rev-vdW-DF2 predicts that AlH(CH3) adsorbed on Al-terminated θ-CuAl2(001) precovered with 2.2 hfac per nm² (1.83 nm² cell, hfac: hexafluoroacetylacetonate) (remark: this method missed its lab check on clean surfaces; the layer rearranges into a lower form than its reference; the search may have missed a lower arrangement of the layer) has an E_f relative to Al(s) and CH4(g) of -0.20 eV.
harmonic transition-state theory on RPBE//rev-vdW-DF2 gives the reaction Mo(C6H6)2* + O* → Mo(C6H6)* + cyclo[CH(O)CHCHCHCHCH]* on Mo(110) precovered with 9.1 O per nm² (1.75 nm² cell) (remark: the barrier may be far too high, as the path may not begin at the reactant's lowest pose; a lower path, on which other bonds change too, may exist; DFT didn't follow the whole path; may be too fast, as any rise to the separated fragments isn't counted) a base-10 logarithm of the per-site forward rate constant in s⁻¹ at 200 °C and unit coverages of -5.3, a base-10 logarithm of the per-site forward rate constant in s⁻¹ at 300 °C and unit coverages of -2.2 and a base-10 logarithm of the per-site forward rate constant in s⁻¹ at 400 °C and unit coverages of 0.0.
ωB97M-V//ωB97X-D3(BJ) gives the protonolysis reaction MoOF4(g) + HCl(g) → MoOClF3(g) + HF(g) (remark: this method missed its lab check on transition metals' reaction enthalpies) a 298 K reaction enthalpy of 23.6 kJ/mol, a Δ_rG(100 °C, 1 bar) of 20.1 kJ/mol, a Δ_rG(200 °C, 1 bar) of 19.2 kJ/mol, a Δ_rG(300 °C, 1 bar) of 18.2 kJ/mol and a Δ_rG(400 °C, 1 bar) of 17.3 kJ/mol.
HSE06 hybrid DFT predicts that zinc on the silicon site in zincblende Si0.5Ge0.5 (an ordered alloy, in its lowest form at each charge) (remark: not checked against measurements) has a ΔE_f (q = 0) at a hydrostatic volume change ΔV/V_0 = -1.5% of 32 meV, a ΔE_f (q = 0) at a hydrostatic volume change ΔV/V_0 = +1.5% of -35 meV, a change in defect formation energy at -2% biaxial strain in the (001) plane, most favorable orientation, charge state 0 of -96 meV, a ΔE_form (-1% strain, uniaxial stress ∥ [110], q = 0, most stable orientation) of -19 meV and a ΔE_form (+1% strain, uniaxial stress ∥ [110], q = 0, most stable orientation) of -62 meV.
B2GP-PLYP-D3(BJ)//ωB97X-D3(BJ) predicts that the gas-phase ion-pair formation e⁻ + tBuSH → tBu⁺ + SH⁻ + e⁻ (parent molecule: tert-butanethiol) (remark: not checked against measurements) has a 0 K thermochemical threshold energy of 7.49 eV.
B2GP-PLYP-D3(BJ)//ωB97X-D3(BJ) gives the gas-phase ion-pair formation e⁻ + SiEt(NMe2) → SiEt⁺ + NMe2⁻ + e⁻ (remark: not checked against measurements) a 0 K thermochemical threshold energy of 10.30 eV.
PBE0-D3(BJ) predicts that gaseous HfCp(OEt)3 has a shortest centre–ligand Hf–C bond length of 2.512 Å, a maximum centre–ligand Hf–C bond distance of 2.523 Å, a Hf-L bond length (L bound through O) of 1.926 Å, a central Hf atomic charge from intrinsic atomic orbitals of 1.49 e and a Bader partial charge on the Hf centre of 2.55 e.
r2SCAN+rVV10 predicts that the (010) surface of monoclinic (P21/c) Hf0.5Zr0.5O2 (with water at a chemical potential of -1.0 eV from a free molecule's energy at 0 K, lowest termination found) (remark: not checked against measurements) has a water coverage of 7.5 H2O per nm².
r2SCAN meta-GGA predicts that a Zn atom (bonded to 4 O; 3.85 Å from the defect) at an O vacancy holding one H (charge +1; as H on metal; the missing O was bonded to 1 In, 1 Ga and 2 Zn; nearest metals Zn at 1.8 Å, In at 2.2 Å, Zn at 2.3 Å, Zn at 3.0 Å and Ga at 3.1 Å) in amorphous InGaZnO4 (cooled at 3 K/ps) (remark: such values missed their lab check; a learned potential made the glass) has a ⁶⁷Zn quadrupolar coupling constant C_Q of -12.7 MHz and an asymmetry parameter η of the electric field gradient tensor of 0.49.
rev-vdW-DF2 gives Mo(N(CH3)2)2N adsorbed on Mo/N-terminated β-Mo2N(001) an adsorbate net charge from Bader charge analysis of -0.79 e, an adsorption-induced work function shift Δφ for a surface area of 1.08 nm² per adsorbate of -0.66 eV and an upper end of the adsorbate's harmonic vibrational spectrum of 3025 cm^-1.
r2SCAN ΔSCF on r2SCAN+rVV10 geometries predicts that an O atom (in C2H4O2; bonded to H and C; donating an H bond to O) of reacted acetic acid (turned into C3H7O2 (with CH3 from the slab, on Si)) on amorphous SiO2 with 2.1 OSiMe3 and 2.1 OH per nm² (coverage 0.69 per nm²) (remark: not checked against measurements; one small patch, and a learned potential made the glass; the surface is metastable, as it has a lower form; other products may be lower) has an O 1s BE shift (ref. O bound to H and C in AcOH gas) of -2.87 eV, an initial-state part of the O 1s shift (relative to O bonded to H and C in gaseous AcOH) of -1.68 eV and a final-state (screening) part of the O 1s shift (relative to O bonded to H and C in gaseous AcOH) of -1.19 eV.
HISS + one-dimensional multiphonon theory with HSE06 coupling gives ruthenium on the zirconium site in monoclinic zirconium oxide (P21/c) (net spin 2 μB at charge +2 and 3 μB at charge +1) (remark: the spin is unsure; a lower electronic state was found; the host also self-traps holes; such values missed their lab check badly, and real capture can be far faster) a hole-capture cross section of the +1 charge state at 300 K, direct multiphonon process of 5.5e-19 cm².
r2SCAN-D4//ωB97X-D3(BJ) predicts that the gas-phase ion-pair formation e⁻ + SiMeF3 → SiF3⁻ + CH3⁺ + e⁻ (remark: not checked against measurements) has a 0 K thermochemical threshold energy of 12.04 eV.
r2SCAN meta-GGA gives a Zn atom (bonded to 4 O; 3.50 Å from the defect) at an O vacancy holding one H (charge +1; as H on metal; the missing O was bonded to 4 In; nearest metals In at 1.9 Å, In at 2.2 Å, In at 2.5 Å, Zn at 2.9 Å and In at 2.9 Å) in a-InZnO (In:Zn = 1:2) (remark: such values missed their lab check; a learned potential made the glass) a ⁶⁷Zn quadrupolar coupling constant C_Q of -14.9 MHz and an asymmetry parameter η of the electric field gradient tensor of 0.86.
PBEsol with a finer k-mesh on r2SCAN+rVV10 geometries predicts that the short-circuited MoN(0001)/Pca2_1-ZrO2(001)/MoN(0001) heterostructure with each electrode terminated by its Mo plane (8 cation planes thick, NiAs-type MoN strained to fit the film, abrupt single-domain model, polarization counted from cubic fluorite) (remark: the same calculation in r2SCAN+rVV10 missed its lab check; the electrode is strained by up to 7.6%; includes any change in the interface's bonding) has an n-type Schottky barrier for P away from the electrode relative to P toward it of -0.66 eV.
ωB97M-V/SMD//B3LYP-D4 with 12 explicit outer waters predicts that the aqueous [Cu(C2H2O2S)(H2O)2]⁻ ion (T-shaped, singlet, ligand bound by 1 thiol S; ligand, in any protonation state: thioglycolate) has a summed IAO partial charge of the outer waters of -0.33 e.